rhombohedral Sc2CF2 [R-3m, rhombohedral]; r2SCAN+D3(BJ); CBM effective mass: 0.68 m_0